{"formula": "orthorhombic Au6Cu3Cs", "sg": "Cmmm, orthorhombic", "xc": "DFT-PBE", "magnetization M [μ_B/atom]": 0.00}
{"formula": "V3Zn2Ga2Al5", "sg": "P4/mmm", "case": "(001) surface", "xc": "RPBE", "adsorption energy of atomic hydrogen at the GGA-RPBE level [eV]": -0.06}
{"formula": "CdRh2Se4", "sg": "Fd-3m", "xc": "DFT (r2SCAN)", "formation enthalpy [eV/atom]": -0.59}
{"formula": "CaScGa2", "sg": "Pmmn", "case": "(001) surface", "xc": "DFT-PBE", "WF [eV]": 2.52}
{"formula": "AlB2-type zirconium diboride", "sg": "P6/mmm, hexagonal", "xc": "DFT (r2SCAN)", "formation enthalpy [eV/atom]": -1.06, "experimental value": "formation enthalpy -76 kcal/mol"}
{"formula": "1T-vanadium(II) chloride", "xc": "r²SCAN+rVV10", "density [g cm⁻³]": 3.20, "formation energy with respect to competing phases [meV atom⁻¹]": -192, "cohesive energy (E_coh) [eV/atom]": 4.29, "experimental value": "density 3.09 g/cm³ (293 K), cohesive energy 3.98 eV per atom (heats of formation)"}
{"formula": "tetragonal AlLa2Ge", "sg": "I-4m2, tetragonal", "xc": "DFT-PBE", "density [g cm⁻³]": 5.61, "formation energy with respect to competing phases [meV atom⁻¹]": 43, "cohesive energy (E_coh) [eV/atom]": 4.54, "D(E_F) [per eV per atom]": 0.79}
{"formula": "H|Ge2|CH3 at +3% strain with 7.5×10¹² electrons per cm²", "xc": "Quantum ESPRESSO (PBE, charged gate)", "Stark shift of the band gap [meV]": -30, "gate bias (V_G) [V]": 0.975, "capacitive effective thickness [nm]": 2.19}
{"formula": "tetragonal Ru4SiP", "sg": "P4mm, tetragonal", "xc": "DFT (r2SCAN)", "formation enthalpy [eV/atom]": -0.25}
{"formula": "CuInSe2 with 10^18 zinc dopant atoms per cubic centimetre, synthesized at 600 °C with the anion share set to 1 and the copper share to 0.8", "xc": "VASP (PBEsol)", "remark": "in holes, at the solubility limit", "common logarithm of the doping limit per cubic centimetre": 20.89}
{"formula": "tetragonal InRh2Y2", "sg": "P4/mbm, tetragonal", "xc": "DFT (r2SCAN)", "formation enthalpy [eV/atom]": -0.81}
{"formula": "orthorhombic yttrium orthoaluminate", "sg": "Pnma, orthorhombic", "xc": "DFT (r2SCAN)", "density [g cm⁻³]": 5.35, "formation energy with respect to competing phases [meV atom⁻¹]": -2, "cohesive energy (E_coh) [eV/atom]": 6.89, "experimental value": "density 5.35 g/cm³ (perovskite, from unit-cell volume)"}
{"formula": "CuI (dopant: Zn, doping density: 10^16.5/cm³, growth: 350 °C at anion share 0.75)", "xc": "HSE (33% exact exchange) defect energies in mass action", "base-10 logarithm of the hole concentration per cm³": 20.12}
{"formula": "K3Au5In", "sg": "Imma", "xc": "r²SCAN+rVV10", "density [g cm⁻³]": 8.86, "formation energy with respect to competing phases [meV atom⁻¹]": -4, "cohesive energy (E_coh) [eV/atom]": 3.05, "D(E_F) [per eV per atom]": 0.28}
{"formula": "hexagonal V3B4As", "sg": "P-6m2, hexagonal", "xc": "DFT (r2SCAN)", "average surface energy of the equilibrium crystal shape [J/m^2]": 1.96, "degree of flatness of the equilibrium particle shape": 1.48, "elongation ratio of the Wulff shape": 1, "sphericity Ψ of the equilibrium particle shape": 0.91, "E_form (5 nm NP) [eV/atom]": -0.578}
{"formula": "hexagonal Ta3ErS6", "sg": "P6322, hexagonal", "xc": "hybrid DFT (HSE06)", "remark": "4f levels left out", "theoretical band gap [eV]": 0.86}
{"formula": "HF in the presence of O=C(O)C(Cl)(Cl)Cl at 1500 Pa and 220 °C", "xc": "B3LYP-D3(BJ) saddle energies with OrbMol vibrations in Eyring rates", "remark": "the pressure is the additive's, beside 1,000 Pa of HF", "fractional contribution of the additive to the nitride etch rate": 0.89, "log₁₀(nitride etch rate, nm/min)": -2.13, "decimal logarithm of the selectivity in favour of nitride": 4.22}
{"formula": "orthorhombic NbOCl2F", "sg": "Cmc21, orthorhombic", "xc": "r²SCAN+rVV10", "formation enthalpy [eV/atom]": -2.42}
{"formula": "orthorhombic MgOHI", "sg": "Pnma, orthorhombic", "xc": "r²SCAN+rVV10", "theoretical smallest direct gap [eV]": 3.04}
{"formula": "Ca2AlNbO6", "sg": "P21/c", "case": "neutral O vacancy, O-rich", "xc": "DFT (r2SCAN)", "formation energy [eV]": 6.89}
{"formula": "tetragonal RuCsGe", "sg": "P4/nmm, tetragonal", "xc": "DFT-PBE", "formation enthalpy [eV/atom]": -0.07}
{"formula": "hexagonal SnSc2C", "sg": "P63/mmc, hexagonal", "xc": "DFT (r2SCAN)", "formation enthalpy [eV/atom]": -0.78}
{"formula": "orthorhombic gadolinium aluminate", "case": "U: 5, valence: 3", "xc": "r²SCAN+U, with Gd³⁺ and U = 5 eV", "energy gap E_g including the 4f states at the r2SCAN+U level [eV]": 5.44}
{"formula": "cubic InTlCl2", "sg": "Fm-3m, cubic", "xc": "hybrid DFT (HSE06)", "theoretical band gap [eV]": 2.12}